First-principles data

When La<sub>3</sub>LuO<sub>6</sub> [Pm] (+5.4% shear strain between [001] and [010]) is calculated with TPSS, the calculated band-gap energy is 3.86 eV.
We ran MS2 on WMoRu5Ir [Amm2] (+3.6% shear strain between [100] and [001]) and found that its calculated band-gap energy is 0.00 eV.
When Si<sub>2</sub>Sn [Cm] is calculated with r2SCAN meta-GGA, the calculated band-gap energy is 0.47 eV.
We ran HSE06@PBE on CdS<sub>2</sub>Zn [P3m1] (-3% biaxial strain in the (11-20) plane, other dimensions held) and found that its calculated band-gap energy is 2.61 eV.
When Pb2HfSnO6 [P4/mmm] is calculated with HSE06@PBE, the calculated band-gap energy is 3.63 eV.
When CNNi<sub>8</sub> [Fm-3m] is calculated with DFT-LDA, the calculated band-gap energy is 0.00 eV.
When a free-standing 2D crystal of HfSeTe is calculated with HSEsol, the calculated band-gap energy is 0.39 eV.
When marcasite-type As<sub>2</sub>Ru is calculated with HSE06 hybrid DFT, the calculated band-gap energy is 1.06 eV. Experimentally, As2Ru (Pnnm) has an optical gap of 0.8 eV (powder, 295 K, approximate, diffuse reflectance).
When GeSc<sub>2</sub>SiV<sub>2</sub> [P4mm] is calculated with DFT (PBEsol), the calculated band-gap energy is 0.00 eV.
When AgFe<sub>5</sub>Ni<sub>4</sub>Pt<sub>2</sub> [Pmm2] (+2.25% shear strain between [010] and [001]) is calculated with vdW-DF2, the calculated band-gap energy is 0.00 eV.
When Al<sub>2</sub>As<sub>3</sub>Ga<sub>2</sub>P [Cm] is calculated with GW (G0W0 from PBE), the calculated band-gap energy is 1.89 eV.
When Sr3NbRu2O9 [Cmmm] (-1% biaxial strain in the (001) plane) is calculated with DFT (PBE), the calculated band-gap energy is 0.00 eV.
We ran r2SCAN meta-GGA on AsIn<sub>4</sub>PSb<sub>2</sub> [Ama2] (remark: doubtful: so small a gap may close between the k-points) and found that its calculated band-gap energy is 0.08 eV.
We ran DFT (PBEsol) on Al<sub>2</sub>AsSb [P-4m2] (-2% uniaxial strain along [110]) and found that its calculated band-gap energy is 0.58 eV.
When LuO<sub>3</sub>Y [P3m1] (-1% biaxial strain in the (0001) plane) is calculated with HSE06 hybrid DFT, the calculated band-gap energy is 6.04 eV.
We ran HSE06@PBE on Al<sub>2</sub>Se<sub>3</sub> [P-3m1] (+0.8% uniaxial strain along [1-100]) and found that its calculated band-gap energy is 0.97 eV. Experiment gives unstrained Al2Se3 (α) a band gap of 3.1 eV.
We ran GW (G0W0 from PBE) on BaO<sub>3</sub>Ti [Pm-3m] (on the lattice of SrTiO3) (remark: doubtful: the step to a band edge, which was taken from another method's bands, may not hold here) and found that its calculated band-gap energy is 3.21 eV. Experimentally, unstrained BaO3Ti (Pm-3m) has a band gap of 3.41 eV (thermal gap from high-temperature equilibrium conductivity (above 600 C), conductivity minimum vs PO2).
We ran revPBE on GeSi5N8 [I-4] (+1.5% uniaxial strain along [110]) and found that its calculated band-gap energy is 3.73 eV.
When Na3LiI4 [P-43m] is calculated with PBE0@PBE, the calculated band-gap energy is 5.50 eV.
We ran DFT (PBEsol) on AlC<sub>2</sub>Ta<sub>2</sub>Ti [P3m1] (+3.38% shear strain between [11-20] and [0001]) and found that its calculated band-gap energy is 0.00 eV.
We ran PBE+D3(BJ) on CuGaSSe [P-6m2] and found that its calculated band-gap energy is 0.00 eV. In the lab, CuGaSSe (I-42d) shows an optical gap of 1.92 eV (temperature not clearly stated, probably 77 K, absorption).
When AlMg<sub>14</sub>Sb [P-6m2] (-2.4% biaxial strain in the (10-10) plane) is calculated with r2SCAN meta-GGA, the calculated band-gap energy is 0.00 eV.
We ran PBE0@PBE on LiNaNb<sub>2</sub>O<sub>6</sub> [R3] (at 4.5 GPa) and found that its calculated band-gap energy is 5.82 eV.
When As<sub>2</sub>In<sub>3</sub>N [Imm2] (+3% biaxial strain in the (001) plane) is calculated with DFT (PBEsol), the calculated band-gap energy is 0.00 eV.
When AlBN2 [R3m] is calculated with GW (G0W0 from PBE), the calculated band-gap energy is 4.65 eV.
We ran DFT-LDA on beta-quartz O<sub>2</sub>Si (at 10 GPa) and found that its calculated band-gap energy is 7.23 eV. Experimentally, O2Si (phase not stated) at ambient pressure has a band gap of 9.0 eV (300 K).
We ran rev-vdW-DF2 on C<sub>3</sub>Ge<sub>2</sub>PbSi<sub>4</sub> [R3m] (at 4 GPa) and found that its calculated band-gap energy is 0.00 eV.
When PdS<sub>2</sub>Te<sub>2</sub>Zr [P2/m] (on the lattice of PtPdTe2S2) is calculated with HSE06 hybrid DFT, the calculated band-gap energy is 0.00 eV.
We ran DFT (PBE) on Ni<sub>5</sub>Te<sub>8</sub> [P-3m1] (-0.8% biaxial strain in the (11-20) plane) and found that its calculated band-gap energy is 0.00 eV.
When AlCuRh [Pmmm] is calculated with DFT (PBEsol), the calculated band-gap energy is 0.00 eV.
When Cd<sub>2</sub>MgO<sub>4</sub>Sn [Pmm2] (+0.8% biaxial strain in the (001) plane) is calculated with PBE0@PBE, the calculated band-gap energy is 2.23 eV.
When BaHfO<sub>6</sub>SrTi [F-43m] is calculated with RPBE, the calculated band-gap energy is 2.56 eV.